First-principles data

compound, space group, case, functional, remark, highest-frequency Γ mode without LO–TO splitting [cm⁻¹]
tetragonal Bi2OS2, No. 129, biaxially strained by -1.5% in the (110) plane, rVV10, without LO-TO splitting, 453